r²SCAN predicts that Rb3B12H12At (R-3m) has a field gradient Vzz (Rb) of -3.57 ×10²¹ V/m², a field gradient's asymmetry (Rb) of 0.33, a quadrupole coupling size (Rb) of 11.5 MHz, a highest NQR line (Rb) of 5.87 MHz, a field gradient Vzz (At) of -7.16 ×10²¹ V/m² and a field gradient's asymmetry (At) of 0.00.

r²SCAN gives Pt2Rh3V4 (C2/m) an electrons per atom (filled shells, V 3d) of 3.8, a band centre from the Fermi level (filled shells, V 3d) of -2.04 eV, an electrons per atom (filled shells, Rh 4d) of 8.3, a band centre from the Fermi level (filled shells, Rh 4d) of -3.08 eV, an electrons per atom (filled shells, Pt 5d) of 8.8 and a band centre from the Fermi level (filled shells, Pt 5d) of -4.29 eV.

r2SCAN+U+rVV10 shifted to the HSE06 gap predicts that Al2MnI2Br6 (C2/m) has an onset of direct absorption at 1 per μm of 4.46 eV, a calculated onset above band gap of 0.09 eV, an onset of direct absorption at 10 per μm of 5.21 eV, a direct absorption at 589 nm of 0.00 per μm and an efficiency of an ideal solar cell 0.5 μm thick by direct absorption of 0.0 %.

r²SCAN gives AlNi7Sb2As2 (I4/mmm) an electrons per atom (filled shells, Sb 5p) of 3.3, a band centre from the Fermi level (filled shells, Sb 5p) of -3.77 eV, an electrons per atom (filled shells, As 4s) of 1.7, a band centre from the Fermi level (filled shells, As 4s) of -11.45 eV, an electrons per atom (filled shells, As 4p) of 3.7 and a band centre from the Fermi level (filled shells, As 4p) of -3.75 eV.

r2SCAN+rVV10 gives BiAc2K3S6 (C2/m) a volume of 29.4 Å³ per atom.

r²SCAN gives Mo5V4 (C2/m) a resistivity times mean free path along worst axis of 9.58 ×10⁻¹⁶ Ω m².

r²SCAN gives NiPt3B (R-3m) a states at Fermi level with spin-orbit coupling of 0.31 per eV per atom and a cohesive energy with spin-orbit coupling of 5.37 eV/atom.

r²SCAN predicts that Ca2Ga5Sn (Cmcm) has a mean interband ε2 from 800 to 2500 nm of 37.